DFT results

1. hydrogen-terminated Si(001)-2×1 surface, in-plane strain +1.5% (positive = tensile), neutral Te atom on Si's site, surface supercell of 2.44 nm²: RPBE//r2SCAN+rVV10 (remark: r2SCAN+rVV10 missed its lab check) E_seg (layer 9 → layer 1), with that site's H released as ½ H2(g), negative if favorable -1.53 eV